Computed values

r²SCAN+rVV10 run on manganese(II) bromide (space group C2/m, monoclinic) finished: volume = 26.0 Å³ per atom
PBE run on MgAu2Al (space group Fm-3m, cubic) finished: magnetic moment = 0.00 μB per atom
r²SCAN run on Mg5Ni2Fe5O7 (space group P4/mmm) finished: density = 5.53 g/cm³, energy above competing phases = 79 meV/atom, cohesive energy = 5.03 eV/atom, states at Fermi level = 0.27 per eV per atom
HSE06 run on ZrP2S6 (space group P42/m, tetragonal) finished: calculated least direct gap = 2.82 eV